Calculated properties

InSn (C2/m)
functional: GGA-PBEsol
DOS near EF (about ±0.2 eV): 0.472 states/eV per atom
⟨vF⟩: 13.16 10⁵ m/s

PbSiO3 (Pm-3m)
functional: PW91
remark: doubtful: it includes the strain energy of another functional's geometry
enthalpy of formation: -1.83 eV/atom
experimental value: PbSiO3 (alamosite, P2/c): formation enthalpy = -273.83 kcal/mol

sphalerite-type CdTe, neutral Cd vacancy defect (VCd), 32-atom simulation cell, Cd-rich chemical potentials
functional: r²SCAN+SOC
remark: doubtful: it includes the strain energy of another functional's geometry
E_f: 2.28 eV

zinc-blende GaP, (110) surface, slab thickness = 3.9 Å
functional: PET-OMAD-S+D3(BJ) (machine-learned potential)
γ_surf: 1.00 J/m^2
experimental value: surface energy = 1.9 J/m² (zinc-blende, (110) face)

ε-FeSi (P2_13), (001) surface, slab thickness = 4.4 Å
functional: r²SCAN
largest atomic spin magnetic moment: 2.586 μB

MgZn2O3 (Cmc2_1), neutral Zn vacancy defect (VZn) (site 1 of 2), cell size N_atoms = 24
functional: GGA-PBEsol
net spin magnetization integrated over the cell: 1.998 μB
largest atomic spin magnetic moment: 0.355 μB

Pt2Mo-type VNi2 (Immm), (100) surface, slab thickness = 5.0 Å
functional: GGA-PBEsol
DOS near EF (about ±0.2 eV): 1.598 states/eV per atom

Sr2TiNbO6 (Fm-3m)
functional: revPBE
remark: doubtful: it includes the strain energy of another functional's geometry
E_mix (ref. SrNbO3 and SrTiO3, both Pm-3m): -20.62 meV atom⁻¹